| Compound | System | Method | Remark | Result |
|---|---|---|---|---|
| substrate-free ZrO2 film 8 cation layers thick, cut parallel to the (-101) plane of the monoclinic P21/c crystal | 1 × (2 N replacing 3 O) per surface in a 35 Å² cell | r2SCAN+rVV10 | not checked against measurements | average bond length in cation layer 1 from the surface (averaged over both surfaces) 2.054 Å; average bond length in cation layer 2 from the surface (averaged over both surfaces) 2.157 Å; average bond length in cation layer 3 from the surface (averaged over both surfaces) 2.173 Å; average bond length in cation layer 4 from the surface (averaged over both surfaces) 2.148 Å |
| freestanding (001)-oriented HfO2 thin film 6 cation layers thick, cut from the ferroelectric orthorhombic Pca2_1 phase | polarization along c, per 26 Å² cell: 4 H2O on each side, 1 H⁺ removed from the positive side and added to the negative side | r2SCAN+rVV10 | not checked against measurements | mean metal–ligand bond distance ⟨d⟩ in metal layer 1 numbered from the positive polar face 2.129 Å; mean metal–ligand bond distance ⟨d⟩ in metal layer 2 numbered from the positive polar face 2.133 Å; mean metal–ligand bond distance ⟨d⟩ in metal layer 3 numbered from the positive polar face 2.132 Å; mean metal–ligand bond distance ⟨d⟩ in metal layer 4 numbered from the positive polar face 2.131 Å; mean metal–ligand bond distance ⟨d⟩ in metal layer 5 numbered from the positive polar face 2.132 Å; mean metal–ligand bond distance ⟨d⟩ in metal layer 6 numbered from the positive polar face 2.127 Å |
| substrate-free Hf0.5Zr0.5O2 film 6 cation layers thick, cut parallel to the (001) plane of the tetragonal P42/nmc crystal | indices for lattice parameters 3.6, 3.6 and 5.2 Å, cation planes alternately Hf and Zr, ε_biaxial = -3%, pristine surfaces | r2SCAN+rVV10 | not checked against measurements | average bond length in cation layer 1 from the surface (averaged over both surfaces) 2.026 Å; average bond length in cation layer 2 from the surface (averaged over both surfaces) 2.085 Å; average bond length in cation layer 3 from the surface (averaged over both surfaces) 2.103 Å |